Simulation summary

When an O atom (bonded to 2 In and 2 Ga at 1.89 to 2.27 Å) in amorphous In-Ga-Zn-O (In:Ga:Zn = 2:1:2) (pristine structure from quench run 4) is calculated with r2SCAN meta-GGA (remark: such values missed their lab check; a learned potential made the glass), the oxygen-17 quadrupolar coupling C_Q is -2.58 MHz and the asymmetry parameter η of the electric field gradient tensor is 0.88. We ran HSE06 ΔSCF on r2SCAN+rVV10 geometries on a Si atom (bonded to 3 Cl and Si) of intact adsorbed Si2Cl6 on hydroxylated alpha-phase Al$_2$O$_3$ (0001) with 15.3 × 10¹⁴ bridging OH groups per cm² (at a coverage of 0.73/nm²) (remark: its lab check passed, but had no case like this; partly dissociated, with a bond stretched by over 18%; a bond of the surface opens) and found that its Si 2p3/2 core ionization energy (relative to the vacuum level of the surface with no adsorbate, calibrated using one experimental peak) is 106.53 eV. When the process CH$_2$Br(g) + e⁻ → CHBr(g) + H⁺(g) + 2e⁻ is calculated with CCSD(T)//ωB97X-D3(BJ) (remark: not checked against measurements; a ground state's spin is unsure; spin-contaminated), the thermochemical reaction threshold ΔE(0 K) is 17.95 eV. We ran rev-vdW-DF2 on Al(CH$_3$)$_2$BrCl on the Al-terminated (110) surface of Al$_3$Ti and found that its nearest-neighbour Br_ads–Al_surf distance is 2.59 Å, its nearest-neighbour Cl_ads–Al_surf distance is 2.42 Å, its Al–Br bond length in the adsorbate is 2.49 Å, its largest Al-C bond length inside the adsorbate is 1.96 Å and its Al–Cl bond length in the adsorbate is 2.32 Å. We ran PBE0-D3(BJ)//ωB97X-D3(BJ) on gaseous WOF4 (name: tetrafluorooxotungsten) (remark: not checked against measurements) and found that its vertical IE is 13.87 eV, its IE_ad is 12.68 eV, its vertical EA is 1.85 eV, its EA_ad is 2.30 eV and its negative-ion vertical detachment energy is 2.97 eV. We ran r2SCAN meta-GGA on a Zn atom (bonded to 3 O; to 4 O without the defect; 3.40 Å from the defect) at an O vacancy holding two H (charge 0; as two H on metals; the missing O was bonded to 3 Ga; nearest metals Ga at 1.6 Å, Ga at 2.0 Å, Ga at 2.1 Å, Ga at 3.5 Å and Ga at 3.5 Å) in amorphous oxide of Ga and Zn in the atomic ratio 5:1 (remark: not checked against measurements; a learned potential made the glass; with the core hole its sign may differ) and found that its Zn 1s binding energy shift without final-state effects, relative to the Zn average in the defect-free film is 0.34 eV and its defect-induced initial-state shift in the Zn 1s binding energy of the same atom is 0.49 eV. We ran rev-vdW-DF2 on the band of the Ge-H stretch of GeH bonded to three Ge (2 modes per cell) at the reacting site before the step H2S(g) → SH* + H* (at two bonded surface atoms (bare Ge and bare Ge)) on otherwise H-terminated Ge(110) (cell area 1.4 nm²) and found that its average length of the stretching bonds is 1.563 Å. When a C atom (bonded to 3 H and N; one of 6 alike) of intact adsorbed HfCp(NMe2)3 on Mo(110) (clean surface) (at a coverage of 0.89/nm²) is calculated with RPBE ΔSCF on r2SCAN+rVV10 geometries (remark: its lab check passed, but had no case like this), the C 1s BE (vs. E$_F$, one-point calibration to experiment) is 285.60 eV.